1. OH/H-terminated Ge(100)-(2×1) (one of each per dimer, all OH on the same side of the dimer row), those unreacted Ge-H bonds that were held in place (4 per cell) around the step O-H* + SiMe3(NMe2) → O-SiMe3* + HNMe2, supercell cross-section 1.3 nm²: finite-field PBEsol (remark: not checked against measurements; the product may have lower forms; each bond is taken as a local mode) summed IR stretch intensity (after the step, E ⊥ surface) 68 km/mol
2. reaction Mo(PhEt)2* → Mo(PhEt)* + PhEt* on Mo(110) precovered with 4.6 NH per nm², 1.75 nm² cell, PhEt: ethylbenzene: rev-vdW-DF2 (remark: this method missed its lab check on clean surfaces' barriers; the path may rise further; only an estimate, as no saddle converged) energy barrier for the surface reaction from the adsorbed initial state 1.19 eV
3. Sn-doped 2H-MoS2 (P63/mmc) with 4.17% of Mo sites substituted (7.7×10²⁰ cm⁻³), bulk layered, fixed cell of the undoped crystal (r2SCAN+rVV10), periodic neutral dopants, C2v site, SOC excluded: TASK on r2SCAN+rVV10 geometries (remark: not checked against measurements; another form is close in energy, and other methods may prefer it; its carriers are neither clearly free nor bound) shift on doping of the fourth-lowest level into which the conduction band edge splits (majority spin) -0.007 eV, spectral weight of the fourth-lowest level into which the conduction band edge splits (majority spin) 22 %, shift on doping of the fifth-lowest level into which the conduction band edge splits (majority spin) 0.115 eV, spectral weight of the fifth-lowest level into which the conduction band edge splits (majority spin) 23 %, shift on doping of the sixth-lowest level into which the conduction band edge splits (majority spin) 0.371 eV, spectral weight of the sixth-lowest level into which the conduction band edge splits (majority spin) 7.0 %
4. the aqueous cleavage of the Ge-O bond of Ge(OH)3-OSiH3 (a cluster model of SiGe's oxide) by HF2⁻, 6 further explicit waters, etchant at 1 mol/L, associative path: PBE0-D3(BJ)/SMD//B3LYP-D4 (remark: this method missed its lab check; the change with temperature is unreliable) log10 of the Eyring rate constant per bond (s⁻¹) at 80 °C and 1 M etchant 5.2
5. antipolar o-HfO2 (Pbca) with 3.12% of cation sites occupied by Al and 3.12% by P, fully relaxed, single Hf30AlPO64 SQS: r2SCAN+rVV10 average effective coordination number of Al 5.6, d_mean(Al), bond length 1.971 Å, average effective coordination number of Hf 6.7, d_mean(Hf), bond length 2.127 Å, average effective coordination number of P 3.9, d_mean(P), bond length 1.560 Å
6. near-interface Si dangling bond backed by three C, SiO2 on 4H-SiC(1-100), 0.2 Å into the 4H-SiC from interface 1, total charge 0, reaction: Si• + HF → Si-F + H: r2SCAN + harmonic transition-state theory (remark: one path at one site in one model; the released atom ends up bonded, not free; a higher saddle may be missing; only H's modes are counted, with one too many at the saddle; no tunnelling; not checked against measurements) kH/kD for the forward reaction at 125 °C 1.1, kH/kD for the forward reaction at 400 °C 1.1
7. polar orthorhombic (Pca21) Hf0.5Zr0.5O2 with Zn on 3.12% of the cation sites and compensating vacancies on 1.56% of the O sites, (001) film at +2% biaxial strain, one quasi-random Zr16Hf15ZnO63 cell: r2SCAN+rVV10 average polar distortion amplitude per anion, measured from the fluorite positions 0.247 Å
8. shorted ferroelectric capacitor with P4mm PbZr0.5Ti0.5O3(001) meeting the terminal Rh plane of RhAl(001) at both interfaces, 17 cation planes thick, ending in (Zr,Ti)O2, ordered alloy, CsCl-type RhAl strained to fit the film, abrupt single-domain model: RPBE on r2SCAN+rVV10 geometries (remark: the same calculation in HSE06 missed its lab check; the electrode is strained by up to 5.2%; carriers spilled into the film in r2SCAN+rVV10, so barriers and fields reflect a pinned band edge, not the interface) EC − EF at the interface that the polarisation points away from 1.19 eV, n-type Schottky barrier with polarisation pointing towards the interface -0.17 eV, depth of the valence-band maximum below the electrode Fermi level (P away from the interface) 1.32 eV, p-type Schottky barrier with polarisation pointing towards the interface 2.68 eV
9. reaction HI* → H* + I* on Ru(0001) precovered with 1.9 (Cp) per nm², cell cross-section 1.59 nm^2: r2SCAN+rVV10//rev-vdW-DF2 (remark: the same calculation in rev-vdW-DF2 missed its lab check on clean surfaces' barriers) energy barrier for the surface reaction from the adsorbed initial state 0.24 eV, reverse barrier height, Eb,rev, from products at infinite separation on the surface 2.74 eV
10. O vacancy near the interface of orthorhombic Hf0.5Zr0.5O2(100) on amorphous SiO2, 0.7 Å into the orthorhombic Hf0.5Zr0.5O2 from interface 1, at a site bonded to 1 Hf + 1 Zr, Fermi level at the VBM of orthorhombic Hf0.5Zr0.5O2, against O2 molecules: HSE06 (remark: one site in one model; a lower state of another sort isn't counted; not checked against measurements) ΔHf (q = +2) -2.86 eV
11. hydroxylated monoclinic (-111) HfO2 with surface densities of 2.3 × 10¹⁴ cm⁻² terminal OH, 2.3 × 10¹⁴ cm⁻² bridging OH and 2.3 × 10¹⁴ cm⁻² H2O, O atom (bonded to H and C, and to Hf of the surface; donating an H bond to O) of intact adsorbed iPrOH, coverage = 0.76/nm2: PBEsol ΔSCF on r2SCAN+rVV10 geometries (remark: not checked against measurements) O 1s XPS chemical shift vs. O bonded to H and C in gaseous propan-2-ol -0.55 eV
12. amorphous mixed oxide of indium, gallium and zinc in the atomic proportions 1:4:1, O atom (bonded to 2 Ga and 1 Zn at 1.81 to 1.96 Å), quenched sample no. 3, free of defects: r2SCAN (remark: such values missed their lab check; a learned potential made the glass) oxygen-17 quadrupolar coupling C_Q 4.96 MHz, asymmetry parameter of the nuclear quadrupole interaction 0.37
13. cubic O3Y2 in Ia-3, Fe substitutional on Y, 6-coordinate Y site, mean Y–O bond length 2.28 Å, spin-only moments 5 μB (charge 0) and 4 μB (charge -1): r2SCAN (remark: this method missed its lab check) charge-state transition level (1-/0) referenced to the VBM 2.94 eV, charge-state transition level (1-/0) under the CBM 1.73 eV
14. gas-phase reaction between Pt(CH3)2(CO)2 and SiHCl yielding the insertion product Pt(SiHClCH3)(CH3)(CO)2: r2SCAN-D4//ωB97X-D3(BJ) (remark: the same calculation in ωB97M-V missed its lab check on transition metals' reaction enthalpies) ΔrH(298 K) -299.2 kJ/mol
15. polar orthorhombic (Pca21) Hf0.5Zr0.5O2 with Sc on 3.12% of the cation sites and F on 1.56% of the anion sites, stress-free, one quasi-random Zr16Hf15ScO63F cell: r2SCAN (remark: not checked against measurements) isotropic aggregate bulk modulus, (KV + KR)/2 212 GPa, VRH shear modulus 111 GPa
16. reaction Ni(EtCp)2* → Ni(cyclo[C(CHCH3)CHCHCHCH])(EtCp)* + H* on Ni(111): harmonic transition-state theory on rev-vdW-DF2 (remark: this method missed its lab check on barriers; an adsorbate's ring lies on the surface, and has nearly left its metal) log10 of the reverse rate coefficient in s⁻¹ per surface site at 300 °C, for unit coverages of the reacting species -5.6